Simulation summary

MACE-MPA-0 (machine-learned potential) predicts that rutile GeO2 [P42/mnm] has a lowest optical phonon at the zone centre (negative if imaginary) of 159.7 cm⁻¹.

PBE+D3(BJ) gives Mo1 S8 W3 [P-6m2] ((0001) plane strained biaxially by -4.5%) a lowest optical phonon at the zone centre (negative if imaginary) of 22.63 cm⁻¹, a mean electronic relative permittivity of 11.96 and a long-wavelength refractive index (mean over directions) of 3.458.

DFT (PBE) predicts that dhcp Al [P63/mmc] (+2.25% shear strain between [1-100] and [11-20]) has a lowest optical phonon at the zone centre (negative if imaginary) of 79.46 cm⁻¹.

MACE-MPA-0 (machine-learned potential) predicts that Ag3 Co3 Sn2 [R3m] has a lowest optical phonon at the zone centre (negative if imaginary) of 28.46 cm⁻¹.

SevenNet-0 (machine-learned potential) predicts that MgZnNF [P-6m2] has a lowest optical phonon at the zone centre (negative if imaginary) of 64.51 cm⁻¹.

PET-OMat-S (machine-learned potential) predicts that La1 Lu1 O3 [P3m1] has a lowest optical phonon at the zone centre (negative if imaginary) of 93.66 cm⁻¹.

PET-OMat-S (machine-learned potential) gives Al1 Mo2 [I4/mmm] a lowest optical phonon at the zone centre (negative if imaginary) of 173.2 cm⁻¹.

SevenNet-0 (machine-learned potential) predicts that α-GeTe [R3m] (-1.5% biaxial strain in the (11-20) plane) has a lowest optical phonon at the zone centre (negative if imaginary) of 73.99 cm⁻¹.

DFT (PBE) gives Br1 Cl1 Li6 O2 [P4/mmm] (uniaxially strained by +3.6% along [001]) a lowest optical phonon at the zone centre (negative if imaginary) of 104.4 cm⁻¹, a mean electronic relative permittivity of 3.367, a long-wavelength refractive index (mean over directions) of 1.835 and a birefringence (extraordinary less ordinary index) of 0.008.

DFT (PBEsol) predicts that beta-TeO3 has a lowest optical phonon at the zone centre (negative if imaginary) of 197.7 cm⁻¹, a mean electronic relative permittivity of 5.298 and a long-wavelength refractive index (mean over directions) of 2.302.

MACE-MPA-0 (machine-learned potential) gives N2 O1 Si1 Zr1 [Cm] a lowest optical phonon at the zone centre (negative if imaginary) of 126.8 cm⁻¹.

DFT (PBE) predicts that GaBAsSb [Pmm2] has a lowest optical phonon at the zone centre (negative if imaginary) of 69.68 cm⁻¹.

PET-OMat-S (machine-learned potential) predicts that Br1 Cl2 Cs1 Ge1 [P4/mmm] has a lowest optical phonon at the zone centre (negative if imaginary) of -157.1 cm⁻¹.

DFT-LDA predicts that S3 Sn1 Te1 Ti1 [P3m1] has a lowest optical phonon at the zone centre (negative if imaginary) of 28.22 cm⁻¹.

PET-OMat-S (machine-learned potential) predicts that a sheet of MoSe2 has a lowest optical phonon at the zone centre (negative if imaginary) of 161.7 cm⁻¹.

PET-MAD-S 1.6+D3(BJ) (machine-learned potential) gives CdI2-type MgBr2 [P-3m1] (ε_biax = +1% in the (0001) plane, all other strains zero) a lowest optical phonon at the zone centre (negative if imaginary) of 97.38 cm⁻¹.

DFT-LDA gives Ga1 In1 P2 [P3m1] a lowest optical phonon at the zone centre (negative if imaginary) of 61.08 cm⁻¹.

MACE-MPA-0 (machine-learned potential) predicts that Ti4RuNi3Si4 [Pm] has a lowest optical phonon at the zone centre (negative if imaginary) of 116.5 cm⁻¹.

PET-OMat-S (machine-learned potential) predicts that cubic SrF2 [Fm-3m] has a lowest optical phonon at the zone centre (negative if imaginary) of 199.3 cm⁻¹.

DFT-LDA gives a 2D sheet of Se2 Ti1 a lowest optical phonon at the zone centre (negative if imaginary) of 140.7 cm⁻¹.

rigid-ion Morse (force field) gives TiSiO4 [Ima2] a lowest optical phonon at the zone centre (negative if imaginary) of -35.08 cm⁻¹.

PET-OMat-S (machine-learned potential) predicts that S2 Sn1 [Fd-3m] has a lowest optical phonon at the zone centre (negative if imaginary) of 65.72 cm⁻¹.

AM05 predicts that Ni1 Sb1 Ti1 [F-43m] has a lowest optical phonon at the zone centre (negative if imaginary) of 215.1 cm⁻¹.

DFT (PBE) gives TiV [Cmmm] (on the lattice of TiNb) a lowest optical phonon at the zone centre (negative if imaginary) of -72.40 cm⁻¹.